Computed values

| formula | case | theory | remark | C 1s core-level binding energy minus that of C bonded to 3 H and one N in SiMe2(NMe2)2(g) [eV] |
|---|---|---|---|---|
| α-cristobalite SiO2(101) with 4.9 single silanols per nm² | C atom (in C3H10NOSi; bonded to 3 H and N; one of 2 alike) of the adsorbed product of the step O-SiMe2(NMe2)* + H2O → O-SiMe(NMe2)(OH)* + CH4 (earlier: SiMe2(NMe2)2 binds at O-H and loses NMe2 as HNMe2), coverage 0.61 per nm² | r2SCAN ΔSCF on r2SCAN+rVV10 geometries | not checked against measurements; the product may have lower forms | 0.02 |